Simulation summary

Compound & Space group & Case & Functional & ΔE for Cl$_2$ release [eV per molecule] & Weight fraction released as Cl$_2$ in the first step [%] \\
\hline
rubidium lithium copper chloride Rb$_2$LiCuCl$_6$ & Pnnm & - & r2SCAN+rVV10 & 0.67 & 7.8 \\
iron aluminum chloride FeAlCl$_6$ & R3 & - & r2SCAN+rVV10 & 2.33 & 12.0 \\
AsCl$_3$ (arsenous chloride) & Pnma & species: Cl2 & r2SCAN+D4 & 2.37 & 58.7 \\